First-principles data

Ge(111) surface with each topmost Ge atom bonded to one H atom, etch step (*Ge)3GeH + HCl(g) → (*Ge)2GeHCl + *GeH (HCl breaking the Ge-Ge back bond), 1.25 nm² cell by r²SCAN+rVV10 (remark: this method missed its lab check on barriers) → activation barrier (from the adsorbed state) 1.76 eV, transition-state energy (relative to the separated reactants) 1.62 eV, reverse barrier 1.27 eV, overall barrier (largest rise from any state to a later one) 1.76 eV
COH adsorbed on Rh(111) precovered with 6.0 O per nm², 1.01 nm² cell by rev-vdW-DF2 → net Bader charge on the adsorbate -0.08 e, work function change on adsorption -0.44 eV, highest harmonic wavenumber of the adsorbate 3530 cm-1
(101) surface of α-cristobalite SiO2 with a single-silanol density of 4.9 nm⁻², N atom (in C7H10HfN; bonded to 2 C and Hf; accepting an H bond from O) of the adsorbed product of the step O-Hf(C5H5)(NMe2)2* → O-Hf(C5H5)(NMeCH2)* + HNMe2 (earlier: HfCp(NMe2)3 binds at O-H and loses NMe2 as HNMe2), coverage 0.61 per nm² by r²SCAN ΔSCF on r²SCAN+rVV10 geometries (remark: not checked against measurements; the product may have lower forms) → core-level N 1s binding-energy shift (relative to N bonded to 2 C and Hf in gaseous HfCp(NMe2)3) -0.24 eV, initial-state part of the N 1s shift (relative to N bonded to 2 C and Hf in gaseous HfCp(NMe2)3) 0.33 eV, final-state (screening) part of the N 1s shift (relative to N bonded to 2 C and Hf in gaseous HfCp(NMe2)3) -0.57 eV
Mo(CH2CHCH2)/Mo(111) by r²SCAN+rVV10//rev-vdW-DF2 (remark: the same calculation in rev-vdW-DF2 missed its lab check) → formation energy (against Mo(s), CH4(g) and H2(g)) 1.61 eV
cobalt disilicide (space group Fm-3m), Ru diffusion by exchange with a vacancy, on Co's site, paired with a vacancy of Co, rich limits set by the pure elements or spontaneous vacancies, ignoring other compounds by optB86b-vdW on r²SCAN geometries (remark: the same calculation in r2SCAN missed its lab check; an upper bound; diffusion in real samples may be far faster) → activation energy of diffusion with equilibrium vacancies (Co-rich) 4.13 eV, activation energy of diffusion with equilibrium vacancies (Si-rich) 2.79 eV
O_i defect in amorphous Ga-Zn oxide, cation ratio Ga:Zn = 1:2, at a site where it rests at charge 0 as a peroxide ion, with O bonded to Zn at 1.97 Å, Zn at 2.04 Å, Zn at 2.20 Å, and O bonded to Zn at 2.01 Å, Ga at 2.20 Å, Zn at 2.50 Å, Fermi level at the conduction band minimum, against ½O2 by HISS (remark: a learned potential made the glass; not checked against measurements, and a related check on crystals missed; a single hole may be bound too weakly; one site in one model) → formation energy (charge -1) -0.77 eV
the gas-phase dissociation RhCl(CO)2⁺ → RhCl(CO) + CO⁺ by ωB97M-V//ωB97X-D3(BJ) (remark: not checked against measurements; a ground state's spin is unsure) → dissociation energy at 0 K 6.67 eV
shorted MIM capacitor with a wurtzite GaN(0001) dielectric and Pt(111) electrodes, 8 cation planes thick, fcc Pt strained to fit the film, abrupt single-domain model by RPBE on r²SCAN+rVV10 geometries (remark: the same calculation in HSE06 missed its lab check; in GaN, electron barriers came out too high and hole barriers too low) → electron barrier (interface that the polarization points away from) 1.20 eV, electron barrier (interface that the polarization points toward) 1.29 eV, hole barrier (interface that the polarization points away from) 0.82 eV, hole barrier (interface that the polarization points toward) 0.73 eV
MoSi2(110)/F/MoSi2(110) contact (C11b leads, 2.8 F atoms/nm²), listed from the bottom up, close-packed rows parallel by LDA + Landauer transport (remark: the same calculation in r2SCAN missed its lab check on sharp joins of pure metals; an idealized interface; sensitive to the cell, as the crystal has few channels; its magnetic state is unsure) → specific resistance of one spin channel alone (spin up) 32.2 fΩ m², specific resistance of one spin channel alone (spin down) 38.3 fΩ m²
a-InGaZnO4, O atom (bonded to 2 In, 1 Ga and 1 Zn; 3.11 Å from the defect) at an O vacancy holding two H (charge 0; as two H on metals; the missing O was bonded to 2 In, 1 Ga and 1 Zn; nearest metals Ga at 2.1 Å, In at 2.2 Å, Zn at 2.3 Å, In at 2.5 Å and Zn at 3.2 Å) by LAK on r²SCAN geometries (remark: such values missed their lab check; a learned potential made the glass; the sign means little, as η is near 1) → quadrupole coupling C_Q of ¹⁷O 2.13 MHz
the gas-phase dissociative electron attachment e⁻ + SnH2(NCMe) → SnH2⁻ + MeCN, NCMe: acetonitrile by CCSD(T)//ωB97X-D3(BJ) (remark: not checked against measurements) → thermochemical threshold energy at 0 K -0.60 eV
reaction Ti(CH3CH(CH3)O)4(NH3)* → Ti(CH3CH(CH3)O)3(NH3)* + CH3CH(CH3)O* on N/Ti-terminated TiN(100) by optB88-vdW//rev-vdW-DF2 (remark: this method puts whole depositions too far uphill) → reaction energy (each species adsorbed separately) 0.89 eV
Nb (space group Im-3m), off-center H on Nb's site by r²SCAN + defect scattering theory → residual resistivity in the dilute limit 4.96 μΩ cm per at.%
an interstitial N2 molecule in amorphous In-Ga oxide (In:Ga = 1:1), at a site beside a void where it rests at charge 0 as an N2 molecule, with N bonded to no metal, and N bonded to no metal, Fermi level at the conduction band minimum, against N2 gas by DD-PBE0 (remark: a learned potential made the glass; not checked against measurements; without dispersion; one site in one model) → formation energy (charge 0) 2.09 eV
wurtzite GaN (space group P63mc), Ni on Ga's site, charge 0, spin 3/2, about C3v symmetry, nucleus: Ga with 4 N at 1.95 Å, 5.51 Å from the atom with the most spin, mean of 3 alike by DFT-HSE06 (remark: the isotropic part lacks core polarization) → isotropic ⁶⁹Ga hyperfine coupling a -0.89 MHz, axial ⁶⁹Ga hyperfine coupling b (A∥ = a + 2b) 0.12 MHz
the aqueous equilibrium [VO2(OH)2]⁻ + H4SiO4 ⇌ [VO2(H3SiO4)(OH)]⁻ + H2O, ligand, in any protonation state: silicate by LC-ωPBE-D3(BJ)/SMD//B3LYP-D4 with no outer waters (remark: not checked against measurements, and ωB97M-V/SMD's mean absolute error on binding constants is 8.1 log units) → log10 of the equilibrium constant at 25 °C 2.3